DFT results

With HSE06 on r2SCAN geometries, we obtain for a Ga atom (bonded to 4 O at 1.77 to 1.92 Å) in InGaZnO4 quenched into the amorphous state at 270 K ps⁻¹ (defect-free, melt-quenched sample 5) (remark: such values missed their lab check; a learned potential made the glass) a NQCC C_Q for Ga-71 of 29.5 MHz.